First-principles data

Compound; Space group; System; Functional; Remark; WF [eV]
(110) VCsS3 surface; P-1, No. 2; 9.9 Å film; DFT-LDA; doubtful; 3.80
Mn3Fe2Co; -; (010) film, about 8 Å thick (on the ordered crystal's own axes), with Cr for the outermost Mn; GGA-PBEsol; doubtful; 4.97
W5Mo4; I4/mmm; (101) surface, 11.9 Å film; r²SCAN; -; 3.96
(10-10) Ni5Cr surface; P-62m, No. 189; 14.7 Å film; DFT-LDA; doubtful; 4.56
(010) Ga2CoMg surface; P2_1/c, No. 14; 7.1 Å film; DFT-LDA; -; 4.66
SrCo2Ga5; Immm; (100) surface, 5.9 Å film; GGA-PBEsol; -; 3.90
(100) TaLaGe surface; P4/nmm, No. 129; 6.1 Å film; HSE; -; 3.42
(110) MoNb2Ti surface; Fm-3m, No. 225; 9.1 Å film; GGA-PBEsol; -; 4.50
(11-20) Cu2PdSc4Mg surface; R-3m, No. 166; 11.7 Å film; r²SCAN; -; 3.66
(110) TlHgYMg surface; F-43m, No. 216; 15.3 Å film; GGA-PBEsol; -; 3.88
(001) GaPdSc surface; Pnma, No. 62; 11.2 Å film; r²SCAN; -; 4.48
(100) ZnAuNi2 surface; Pmmn, No. 59; 4.2 Å film; r²SCAN; -; 4.95
HfNiAs2; -; (100) surface slab, about 10 Å thick (on the ordered crystal's own axes); HSE; -; 4.46
MgRhZn; -; (001) film, about 14 Å thick (on the ordered crystal's own axes), with In for the outermost Mg; mBEEF; doubtful; 4.26
(001) PtRu6Nb5 surface; Immm, No. 71; 19.0 Å film; GGA-PBEsol; -; 4.61
ZrCr6Ge6; P6/mmm; (10-11) surface, 11.5 Å film; r2SCAN+rVV10; -; 4.71